{"formula": "α-Al2O3", "case": "N-vacancy pair (NO–VO), μ_tot(q = 0) = 1 μB, μ_tot(q = -1) = 0 μB", "xc": "r2SCAN", "remark": "such barriers missed their lab check, and real ones can be far lower", "classical electron capture barrier at charge 0 from the configuration coordinate diagram [eV]": 0.56, "electron capture barrier from Marcus theory (initial charge state 0) [eV]": 0.43, "classical hole capture barrier at charge -1 from the configuration coordinate diagram [eV]": 1.07, "activation barrier for capture of a hole at charge -1, Marcus model [eV]": 0.88}
{"formula": "elementary step CH3CH2I* ⟶ CH3CHI* + H* on a Ru(0001) surface precovered with 2,4-dimethylpentadienyl (C7H11) at 1.3 nm⁻²", "case": "1.59 nm² cell, dmpd: 2,4-dimethylpentadienyl", "xc": "harmonic transition-state theory on rev-vdW-DF2", "remark": "this method missed its lab check on clean surfaces' barriers; any barrier to entering the layer is left out; only an estimate, as no saddle converged; further bonds break past the saddle", "log10 of the reactive sticking probability at 300 °C, assuming no blocking by the layer": -0.1}
{"formula": "4H-SiC", "sg": "P63mc", "case": "Cl on C's site next to interstitial O, 4H polytype, charge +3, on the C site with 4 Si at 1.88 to 1.90 Å, atom: C with 1 O at 1.43 Å and 3 Si at 1.81 to 1.88 Å, 1.4 Å from the defect", "xc": "HSE06 ΔSCF on r²SCAN geometries", "remark": "such values missed their lab check", "carbon 1s core-electron binding energy minus its value at the same site in the defect-free lattice [eV]": 2.37, "C 1s core-level binding energy shift relative to the average over C sites in the perfect crystal [eV]": 2.34}
{"formula": "Bi monomer at a close-packed step on Nb(110)", "xc": "r²SCAN+rVV10", "remark": "the program warned about an electronic state; the slab's magnetism may be an artefact", "adatom energy at the step bottom relative to the terrace [eV]": -0.868}
{"formula": "layer of atomic N on stepped Ir(211)", "case": "N at a coverage of 5.5 × 10¹⁸ atoms m⁻²", "xc": "rev-vdW-DF2", "remark": "this method missed its lab check on pure metals; metastable, as a structure with two adatoms bonded lies lower", "mean adsorption energy per adsorbed N atom with respect to gaseous NH3 minus 3/2 H2, negative = exothermic [eV]": 0.61}
{"formula": "the reaction cyclo[CH(SiI2)CHCHCHCH]* → cyclo[CH(SiI)CHCHCHCH]* + I* on Sc/Si-terminated ScSi(010) (axes c < a < b)", "xc": "optB88-vdW//rev-vdW-DF2", "remark": "the same calculation in rev-vdW-DF2 missed its lab check; only an estimate, as no saddle converged", "Ea from the adsorbed reactant [eV]": 0.13}
{"formula": "fragmentation of surface-bound Al(CH3CH(CH2)CH3)3Cl into Al(CH3CH(CH2)CH3)2Cl and CH3CH(CH2)CH3 adsorbates on the (110) face of RuAl with a mixed aluminum–ruthenium top layer", "xc": "harmonic transition-state theory on RPBE//rev-vdW-DF2", "remark": "a lower path, on which other bonds change too, may exist", "log10 k_fwd (s⁻¹) at 200 °C": 6.5, "log10 k_fwd (s⁻¹) at 300 °C": 7.7, "log10 k_fwd (s⁻¹) at 400 °C": 8.6, "log10 of the site-normalized backward rate constant in s⁻¹ at unit coverages, 300 °C": -1.4}
{"formula": "reaction Rh(EtCp)(chd)* → Rh(cyclo[C(CHCH3)CHCHCHCH])(chd)* + H* on Rh(111) precovered with 1.3 (EtCp) per nm²", "case": "1.57 nm² cell, chd: 1,3-cyclohexadiene", "xc": "harmonic transition-state theory on RPBE//rev-vdW-DF2", "remark": "any barrier to entering the layer is left out; may be too fast, as any rise to the separated fragments isn't counted", "log10 of the reactive sticking probability at 300 °C, assuming no blocking by the layer": -18.4}
{"formula": "cubic TaC", "sg": "#225", "case": "I at a vacancy trap on the Ta sublattice, iodine absorbed from gaseous I2 at a site bordered by 6 C, counting the cost of creating the vacancy by moving one Ta to its elemental phase", "xc": "PBEsol on rescaled r²SCAN geometries", "remark": "not checked against measurements", "energy of solution ΔE_sol (ZPE not included) [eV]": 9.34, "solution energy E_sol with r²SCAN ZPE [eV]": 9.37}
{"formula": "Be-doped layered hexagonal ZnO (8.33% of cation sites, layers held flat)", "case": "εxx = εyy = -1% referred to the wurtzite phase's (0001) plane, one SQS realization, Zn44Be4O48", "xc": "PBEsol", "remark": "not checked against measurements", "energy relative to the wurtzite film [meV per formula unit]": 278.7}
{"formula": "bare Pd(111)", "case": "C atom (in C3H9Si; bonded to 3 H and Si; one of 3 alike) of reacted SiHMe3 (split into C3H9Si (on Pd) and H (on Pd)), coverage 0.95 per nm²", "xc": "r²SCAN ΔSCF on r²SCAN+rVV10 geometries", "remark": "its lab check passed, but had no case like this; other products may be lower", "C 1s binding energy (referenced to the Fermi level, calibrated to one measured line) [eV]": 283.17}
{"formula": "a-In-Zn-O (cation ratio In:Zn = 1:5)", "case": "O atom (bonded to 4 Zn; 3.67 Å from the defect) at an O vacancy holding one H (charge +1; as H on metal; the missing O was bonded to 1 In and 3 Zn; nearest metals In at 2.0 Å, Zn at 2.1 Å, Zn at 2.3 Å, Zn at 3.1 Å and Zn at 3.2 Å)", "xc": "HSE06 on r²SCAN geometries", "remark": "such values missed their lab check; a learned potential made the glass", "nuclear quadrupole coupling constant C_Q of ¹⁷O [MHz]": -2.18}